{"formula": "Tl2BiP2S7", "sg": "No. 15", "xc": "revTPSS", "lattice constant a [Å]": 23.192, "lattice constant b [Å]": 6.723, "lattice constant c [Å]": 18.836, "cell angle β [degrees]": 120.89}